Simulation summary

Q: What does DFT (r2SCAN) give for LaZnGeF (P4/nmm, no. 129)?
A: The modulus of the zinc nuclear quadrupole coupling e²Qq/h is 6.20 MHz, the highest Zn NQR frequency is 1.86 MHz, the electric field gradient Vzz at Ge is 2.32 ×10²¹ V/m², the electric field gradient asymmetry η at the germanium nucleus is 0.00, the modulus of the germanium nuclear quadrupole coupling e²Qq/h is 11.0 MHz and the highest Ge NQR frequency is 1.83 MHz.

Q: What does r²SCAN+U give for NaU(SO4)2·H2O (P3221, no. 154)?
A: The modulus of the hydrogen nuclear quadrupole coupling e²Qq/h is 0.286 MHz, the highest H NQR frequency is 0.223 MHz, the electric field gradient Vzz at S is 0.25 ×10²¹ V/m², the electric field gradient asymmetry η at the sulfur nucleus is 0.67, the modulus of the sulfur nuclear quadrupole coupling e²Qq/h is 0.414 MHz and the highest S NQR frequency is 0.222 MHz.

Task: estimate the r²SCAN+U result for Ra2AmWO6 (Fm-3m, no. 225).
Answer: modulus of the oxygen nuclear quadrupole coupling e²Qq/h 0.324 MHz and highest O NQR frequency 0.097 MHz

Q: What does r²SCAN+U+rVV10 give for (NH4)2Cu(PO3F)2·2H2O (C2/m)?
A: The modulus of the copper nuclear quadrupole coupling e²Qq/h is 133 MHz, the highest Cu NQR frequency is 66.7 MHz, the electric field gradient Vzz at P is 7.61 ×10²¹ V/m², the electric field gradient asymmetry η at the phosphorus nucleus is 0.14, the electric field gradient Vzz at F is 16.5 ×10²¹ V/m² and the electric field gradient asymmetry η at the fluorine nucleus is 0.00.

Q: What does DFT (r2SCAN) give for Bi2Ta6O19 (P63/mcm, no. 193)?
A: The modulus of the tantalum nuclear quadrupole coupling e²Qq/h is 2008 MHz and the highest Ta NQR frequency is 425 MHz.

Q: What does r²SCAN+rVV10 give for KInBr4 (potassium tetrabromoindate) (Pnna, no. 52)?
A: The modulus of the indium nuclear quadrupole coupling e²Qq/h is 67.2 MHz and the highest In NQR frequency is 11.1 MHz.

Q: What does DFT (r2SCAN) give for BaMgPtAg (R3m, no. 160)?
A: The modulus of the magnesium nuclear quadrupole coupling e²Qq/h is 13.3 MHz, the highest Mg NQR frequency is 3.99 MHz, the electric field gradient Vzz at Ag is 9.05 ×10²¹ V/m² and the electric field gradient asymmetry η at the silver nucleus is 0.00.

Q: What does r²SCAN+rVV10 give for PaHBr2 (P63/mmc, no. 194)?
A: The modulus of the bromine nuclear quadrupole coupling e²Qq/h is 12.0 MHz and the highest Br NQR frequency is 6.01 MHz.

Task: estimate the DFT (r2SCAN) result for Tb2MgGe2 (P4/mbm, no. 127).
Answer: modulus of the germanium nuclear quadrupole coupling e²Qq/h 45.0 MHz and highest Ge NQR frequency 7.02 MHz

Q: What does DFT (r2SCAN) give for LaAsO3 (P21/c, no. 14)?
A: The modulus of the arsenic nuclear quadrupole coupling e²Qq/h is 199 MHz and the highest As NQR frequency is 100 MHz.

Task: estimate the DFT (r2SCAN) result for YMg2GeN (P4/mmm).
Answer: modulus of the nitrogen nuclear quadrupole coupling e²Qq/h 1.76 MHz and highest N NQR frequency 1.32 MHz

Task: estimate the DFT (r2SCAN) result for Ta2Co2GaSb (I-42d, no. 122).
Answer: modulus of the cobalt nuclear quadrupole coupling e²Qq/h 25.3 MHz, highest Co NQR frequency 4.91 MHz, electric field gradient Vzz at Ga -1.64 ×10²¹ V/m², electric field gradient asymmetry η at the gallium nucleus 0.00, modulus of the gallium nuclear quadrupole coupling e²Qq/h 6.77 MHz and highest Ga NQR frequency 3.38 MHz

Q: What does r²SCAN+rVV10 give for BaSrCuZn (R3m, no. 160)?
A: The modulus of the strontium nuclear quadrupole coupling e²Qq/h is 0.892 MHz, the highest Sr NQR frequency is 0.149 MHz, the electric field gradient Vzz at Cu is 4.17 ×10²¹ V/m², the electric field gradient asymmetry η at the copper nucleus is 0.00, the modulus of the copper nuclear quadrupole coupling e²Qq/h is 22.2 MHz and the highest Cu NQR frequency is 11.1 MHz.

Task: estimate the r²SCAN+U result for CaNiH3BP2O10 (C2/c, no. 15).
Answer: modulus of the nickel nuclear quadrupole coupling e²Qq/h 3.97 MHz, highest Ni NQR frequency 2.05 MHz, electric field gradient Vzz at B -0.79 ×10²¹ V/m², electric field gradient asymmetry η at the boron nucleus 0.83, modulus of the boron nuclear quadrupole coupling e²Qq/h 0.773 MHz and highest B NQR frequency 0.428 MHz

Task: estimate the r²SCAN+rVV10 result for Ba2GaAlTe5 (Cmc21, no. 36).
Answer: modulus of the aluminum nuclear quadrupole coupling e²Qq/h 2.54 MHz and highest Al NQR frequency 0.674 MHz

Task: estimate the DFT (r2SCAN) result for SrPdAlSi2 (I-4m2, no. 119).
Answer: modulus of the palladium nuclear quadrupole coupling e²Qq/h 56.4 MHz, highest Pd NQR frequency 16.9 MHz, electric field gradient Vzz at Al -1.36 ×10²¹ V/m², electric field gradient asymmetry η at the aluminum nucleus 0.00, modulus of the aluminum nuclear quadrupole coupling e²Qq/h 4.81 MHz and highest Al NQR frequency 1.44 MHz

Q: What does DFT (r2SCAN) give for Na2BaTa2O7 (I4/mmm, no. 139)?
A: The modulus of the barium nuclear quadrupole coupling e²Qq/h is 22.9 MHz, the highest Ba NQR frequency is 11.4 MHz, the electric field gradient Vzz at Ta is -9.80 ×10²¹ V/m², the electric field gradient asymmetry η at the tantalum nucleus is 0.00, the modulus of the tantalum nuclear quadrupole coupling e²Qq/h is 751 MHz and the highest Ta NQR frequency is 161 MHz.

Task: estimate the DFT (r2SCAN) result for ZrPd7Al2 (I4/mmm).
Answer: modulus of the aluminum nuclear quadrupole coupling e²Qq/h 0.992 MHz and highest Al NQR frequency 0.297 MHz

Task: estimate the r²SCAN+rVV10 result for C10H12ClN3O3S (Cc, no. 9).
Answer: modulus of the chlorine nuclear quadrupole coupling e²Qq/h 5.00 MHz and highest Cl NQR frequency 2.64 MHz

Task: estimate the r²SCAN+rVV10 result for Sr2MgAsP (Cmc21, no. 36).
Answer: modulus of the arsenic nuclear quadrupole coupling e²Qq/h 36.1 MHz, highest As NQR frequency 18.3 MHz, electric field gradient Vzz at P 2.78 ×10²¹ V/m² and electric field gradient asymmetry η at the phosphorus nucleus 0.67

Task: estimate the DFT (r2SCAN) result for CuAuO2 (I4122).
Answer: modulus of the oxygen nuclear quadrupole coupling e²Qq/h 3.24 MHz and highest O NQR frequency 0.923 MHz

Q: What does r²SCAN+rVV10 give for Cs3Ce3ThSe8 (R-3m, no. 166)?
A: The modulus of the thorium nuclear quadrupole coupling e²Qq/h is 937 MHz and the highest Th NQR frequency is 281 MHz.

Q: What does r²SCAN+rVV10 give for Ba3NpS6 (R-3c, no. 167)?
A: The modulus of the sulfur nuclear quadrupole coupling e²Qq/h is 2.85 MHz and the highest S NQR frequency is 1.64 MHz.

Q: What does DFT (r2SCAN) give for ScTi2Zn9 (R-3m)?
A: The modulus of the titanium nuclear quadrupole coupling e²Qq/h is 3.98 MHz and the highest Ti NQR frequency is 0.853 MHz.